Simulation summary

crystal, system, method, remark, CBM depth below vacuum [eV]
GaTe, atomically thin sheet, GGA-PBE, -, 3.7
VSe2, atomically thin sheet, GGA-PBEsol, -, 5.5
In2ClBr, sheet, GGA-PBE, doubtful, 2.6
Sn3SSe5, "atomically thin sheet, isotropic in-plane strain of +2%", revPBE, doubtful, 4.9
Bi2S3, "atomically thin sheet, at the lattice parameters of Bi2Se3", PBEsol+D3(BJ), -, 5.6
ScGe2SbS5, "atomically thin sheet, isotropic in-plane strain of +0.5%", PBEsol+SOC, doubtful, 5.7
Bi2SnSe2Te2, atomically thin sheet, rVV10, doubtful, 4.7
Pb3SnS2Se2, atomically thin sheet, GGA-PBEsol, doubtful, 3.2
MgPbO2, atomically thin sheet, GGA-PBEsol, -, 2.1
GeBi2Te4, "atomically thin sheet, uniaxially strained by -1% along a shortest lattice vector", HSE, -, 4.0
GeSe, "atomically thin sheet, uniaxially strained by +0.75% along a shortest lattice vector", GGA-PBE, -, 3.4
W2S3Se, atomically thin sheet, optB88-vdW, doubtful, 3.6